Simulation summary

When the gas-phase ligand exchange Ni(CH2CHCH2)2 + BH3 → NiH(CH2CHCH2) + BH2CH2CHCH2 is calculated with CCSD(T)//ωB97X-D3(BJ) (remark: not checked against measurements; a large T1 diagnostic), the heat of reaction ΔH at 298 K is 141.9 kJ mol⁻¹.
When the gas-phase reaction Al(CH3)3 + SiH3NHSiH3 → Al(N(SiH3)2)(CH3)2 + CH4 (second reactant: a molecular model of an imide bridge; surface modeled: silicon nitride) is calculated with r2SCAN-D4//ωB97X-D3(BJ) (remark: not checked against measurements), the heat of reaction ΔH at 298 K is -119.4 kJ mol⁻¹.
We ran r2SCAN-D4//ωB97X-D3(BJ) on the gas-phase reaction CH3CH2SH + Si(OH)(OSiH3)3 → H2O + Si(OSiH3)3(SCH2CH3) (second reactant: a molecular model of a lone silanol; surface modeled: silica) (remark: not checked against measurements) and found that its heat of reaction ΔH at 298 K is 52.8 kJ mol⁻¹.
When the gas-phase oxidative addition Mo(CH2CHCH2)Cp(CO) + H2 → MoH2(CH2CHCH2)Cp(CO) is calculated with ωB97M-V//ωB97X-D3(BJ) (remark: this method missed its lab check on transition metals' reaction enthalpies), the heat of reaction ΔH at 298 K is -91.1 kJ mol⁻¹, the Gibbs free energy of reaction at 100 °C and 1 bar is -42.6 kJ mol⁻¹, the Gibbs free energy of reaction at 200 °C and 1 bar is -29.1 kJ mol⁻¹, the Gibbs free energy of reaction at 300 °C and 1 bar is -15.4 kJ mol⁻¹ and the Gibbs free energy of reaction at 400 °C and 1 bar is -1.6 kJ mol⁻¹.
When the gas-phase oxidative addition PtCl2(CO) + NH3 → PtH(NH2)Cl2(CO) is calculated with PW6B95-D3(BJ)//ωB97X-D3(BJ) (remark: the same calculation in ωB97M-V missed its lab check on transition metals' reaction enthalpies), the heat of reaction ΔH at 298 K is 32.3 kJ mol⁻¹.
When the gas-phase reaction Ta(N(CH3)2)5 → TaH(N(CH3)2)4 + CH3NCH2 is calculated with RPBE//PBE0-D3(BJ) (remark: not checked against measurements), the ΔH<sub>rxn</sub> at 298 K is 81.9 kJ mol⁻¹.
We ran PW6B95-D3(BJ)//ωB97X-D3(BJ) on the gas-phase reaction of WF<sub>6</sub> with CH<sub>3</sub>CH(CH<sub>3</sub>)OH to form W(CH<sub>3</sub>CH(CH<sub>3</sub>)O)F<sub>5</sub> by proton transfer and HF elimination (remark: the same calculation in ωB97M-V missed its lab check on transition metals' reaction enthalpies) and found that its heat of reaction ΔH at 298 K is -31.0 kJ mol⁻¹.
We ran RPBE//PBE0-D3(BJ) on the gas-phase reaction SiH3OH → SiH2O + H2 (remark: not checked against measurements) and found that its ΔH<sub>rxn</sub> at 298 K is 153.9 kJ mol⁻¹.
When the gas-phase reaction CH3CHCCCH2 → CH2CCCH + CH3 is calculated with PBE0-D3(BJ) (remark: not checked against measurements), the ΔH<sub>rxn</sub> at 298 K is 348.8 kJ mol⁻¹ and the ΔS<sub>reaction</sub> (T = 298 K, P = 1 bar) is 166 J/(mol K).
When the gas-phase reaction Mo(OtBu)6 + H2O → Mo(OH)(OtBu)5 + tBuOH is calculated with r2SCAN-D4//PBE0-D3(BJ) (remark: not checked against measurements), the heat of reaction at 298 K (ΔH, negative if exothermic) is -5.7 kJ mol⁻¹.
We ran CCSD(T)//ωB97X-D3(BJ) on the gas-phase reaction SiCl3(CH2CH2CH3) + Si(O)(OSiH3)3 → SiCl3(CH2CH2CH2) + Si(OH)(OSiH3)3 (second reactant: a molecular model of a non-bridging oxygen, which is an Si-O radical; surface modeled: silica) (remark: not checked against measurements) and found that its heat of reaction ΔH at 298 K is -90.7 kJ mol⁻¹.
We ran rev-vdW-DF2//PBE0-D3(BJ) on the gas-phase reaction Si2Cl6 → SiCl2SiCl3 + Cl (remark: not checked against measurements) and found that its ΔH<sub>rxn</sub> at 298 K is 429.3 kJ mol⁻¹.
We ran r2SCAN-D4//ωB97X-D3(BJ) on the gas-phase reaction Si(CH3)3(NHSi(CH3)3) + Si(NH2)4 → Si(CH3)3(NHSi(NH2)3) + Si(CH3)3(NH2) (second reactant: a molecular model of an amino group; surface modeled: silicon nitride) (remark: not checked against measurements) and found that its heat of reaction ΔH at 298 K is 0.7 kJ mol⁻¹.
We ran r2SCAN-D4//ωB97X-D3(BJ) on the gas-phase ligand exchange RhCp(CO)2 + Al(CH3)3 → Rh(CH3)(CO)2 + Al(CH3)2Cp (remark: not checked against measurements) and found that its heat of reaction ΔH at 298 K is 150.2 kJ mol⁻¹.
We ran r2SCAN-D4//PBE0-D3(BJ) on the gas-phase reaction WBr6 + NH3 → WBr5(NH2) + HBr (remark: not checked against measurements) and found that its heat of reaction at 298 K (ΔH, negative if exothermic) is 11.8 kJ mol⁻¹.
When the gas-phase insertion NbH3Cp2 + SiH2 → NbH2(SiH3)Cp2 is calculated with r2SCAN-D4//ωB97X-D3(BJ) (remark: the same calculation in ωB97M-V missed its lab check on transition metals' reaction enthalpies), the heat of reaction ΔH at 298 K is -288.8 kJ mol⁻¹.
We ran ωB97M-V//PBE0-D3(BJ) on the gas-phase reaction Ni(EtCp)2 → Ni(EtCp)(CH3) + cyclo[C(CH2)CHCHCHCH] (remark: not checked against measurements) and found that its ΔH<sub>rxn</sub> at 298 K is 256.0 kJ mol⁻¹.
We ran ωB97M-V//ωB97X-D3(BJ) on the gas-phase abstraction reaction of ScCl<sub>3</sub> with SiH<sub>3</sub> to give ScCl<sub>2</sub> and SiH<sub>3</sub>Cl (remark: this method missed its lab check on transition metals' reaction enthalpies) and found that its heat of reaction ΔH at 298 K is 24.8 kJ mol⁻¹, its Gibbs free energy of reaction at 100 °C and 1 bar is 28.0 kJ mol⁻¹, its Gibbs free energy of reaction at 200 °C and 1 bar is 29.0 kJ mol⁻¹, its Gibbs free energy of reaction at 300 °C and 1 bar is 30.1 kJ mol⁻¹ and its Gibbs free energy of reaction at 400 °C and 1 bar is 31.2 kJ mol⁻¹.
We ran CCSD(T)//PBE0-D3(BJ) on the gas-phase reaction SnCl3(OiPr) → SnHCl3 + Me2CO (remark: not checked against measurements) and found that its heat of reaction at 298 K (ΔH, negative if exothermic) is 76.0 kJ mol⁻¹.
When the gas-phase reaction NbI5 → NbI4 + I is calculated with ωB97M(2)//PBE0-D3(BJ) (remark: not checked against measurements), the ΔH<sub>rxn</sub> at 298 K is 138.0 kJ mol⁻¹.
We ran CCSD(T)//ωB97X-D3(BJ) on the gas-phase protolysis AlCl3 + HN(CH3)2 → Al(N(CH3)2)Cl2 + HCl and found that its heat of reaction ΔH at 298 K is 48.8 kJ mol⁻¹.
We ran RPBE//PBE0-D3(BJ) on the gas-phase reaction CH3NHCH2CH2N(CH3)CH3 → CH3N(CH3)CH2CH2NCH2 + H2 (remark: not checked against measurements) and found that its ΔH<sub>rxn</sub> at 298 K is 78.9 kJ mol⁻¹.
We ran PBE0-D3(BJ)//ωB97X-D3(BJ) on the gas-phase oxidative addition Ru(Me-amd)2(CO) + H2 → RuH2(Me-amd)2(CO) (Me-amd: N,N'-dimethylacetamidinate) (remark: the same calculation in ωB97M-V missed its lab check on transition metals' reaction enthalpies; a species has a lower, rearranged form) and found that its heat of reaction ΔH at 298 K is 4.3 kJ mol⁻¹.
We ran r2SCAN+rVV10//PBE0-D3(BJ) on the gas-phase reaction CH2CHCHCHCCH → CHCCHCHCCH + H2 (remark: not checked against measurements) and found that its ΔH<sub>rxn</sub> at 298 K is 193.3 kJ mol⁻¹.